At the DFT (PBEsol) level, AlAg7 in No. 71 shows a theoretical band gap of 0.00 eV.
According to HISS, Bi2ZnRa2 in No. 72 has a theoretical band gap of 0.93 eV.
According to HSE06+D3, a two-dimensional structure of GaInS2Se in No. 36 (2 layers) has a theoretical band gap of 2.75 eV.
At the HSE06 hybrid DFT level, PbSnTi6 in No. 38 shows a theoretical band gap of 0.00 eV.
At the HSE06 hybrid DFT level, the (100) surface of Ca2Pt2In in C2/c (4.8 Å film) shows a theoretical band gap of 0.00 eV.
At the DFT (PBEsol) level, a sheet of ReOF2 in C2/m (1 layer) shows a theoretical band gap of 0.00 eV.
At the SOGGA level, the (100) surface of PdAgF4 in C2/m (14.3 Å film) shows a theoretical band gap of 0.00 eV.
According to DFT-LDA, Cu3Ag5 in No. 25 has a theoretical band gap of 0.00 eV.
At the r2SCAN meta-GGA level, MoSi2-type Au2Al in I4/mmm shows a theoretical band gap of 0.00 eV. In experiments on Au2Al (phase not stated), the band gap is 0 eV (metallic, no gap).
At the HSE06 hybrid DFT level, ZnCdBeTe3 (11-20) in No. 156 (6.4 Å film) shows a theoretical band gap of 2.32 eV.
According to r2SCAN meta-GGA, InAg3Mg2 (10-10) in No. 164 (16.2 Å film) has a theoretical band gap of 0.00 eV.
According to DFT (PBEsol), Cs4Au4I7Br5 in Cmm2 (remark: doubtful: the cells may differ in a second way, such as a distortion that only some of them made, so their differences needn't come from the stated change) has a theoretical band gap of 0.00 eV.
At the DFT (PBEsol) level, TiZrHf2N4 (11-20) in No. 166 (6.3 Å film) shows a theoretical band gap of 0.00 eV.
According to HSE06 hybrid DFT, the (100) surface of SrMgPdGe2 in I-4m2 (4.3 Å film) has a theoretical band gap of 0.00 eV.
According to HSE06+D3(BJ), a sheet of ThOI2 in R3m (4 layers) has a theoretical band gap of 2.43 eV.
At the DFT (PBEsol) level, AgLa2Sr (110) in No. 99 (8.0 Å film) shows a theoretical band gap of 0.00 eV.
According to HSEsol, RbCsHOCl (010) in No. 8 (10.8 Å film) has a theoretical band gap of 3.25 eV.
At the HISS level, CdO in I4/m shows a theoretical band gap of 2.33 eV. Experiment gives CdO (phase not stated) a band gap of 0.84 eV (indirect).
At the r2SCAN meta-GGA level, PbCs2SbH (010) in No. 11 (11.6 Å film) (remark: doubtful: the gap is so narrow that the bands may be crossed or inverted) shows a theoretical band gap of 0.03 eV.
At the HSE06 hybrid DFT level, the (100) surface of MgGaAs in C2 (11.1 Å film) shows a theoretical band gap of 0.46 eV.
According to DFT (PBEsol), BiGa2In6 (010) in No. 12 (9.4 Å film) has a theoretical band gap of 0.00 eV.
According to DFT (PBEsol), BiInMg (110) in No. 216 (9.9 Å film) has a theoretical band gap of 0.00 eV.
According to DFT (PBEsol), CuSc5S8 in No. 216 has a theoretical band gap of 0.98 eV.
At the HSE12s level, RuPt5Pd4 in P4/mmm shows a theoretical band gap of 0.00 eV.
According to HISS+SOC, HfIn2O5 (001) in No. 63 (10.7 Å film) has a theoretical band gap of 4.43 eV.
At the HSE06 hybrid DFT level, CuPtNi2Al4 in C2/m shows a theoretical band gap of 0.00 eV.
At the r2SCAN meta-GGA level, SnAuNiSb (11-20) in No. 156 (4.1 Å film) shows a theoretical band gap of 0.00 eV.
At the r2SCAN meta-GGA level, Hf4SbAsP2 (11-20) in No. 187 (5.6 Å film) shows a theoretical band gap of 0.00 eV.
According to optB88-vdW, Zn3Ag2Au6 (001) in No. 12 (10.3 Å film) has a theoretical band gap of 0.00 eV.
At the WC level, WSiO4 in No. 109 shows a theoretical band gap of 0.38 eV.
According to HISS, RhCoF6 (11-20) in No. 148 (5.0 Å film) has a theoretical band gap of 3.60 eV.
According to AM05, CuNi2Hf (100) in No. 139 (7.5 Å film) has a theoretical band gap of 0.00 eV.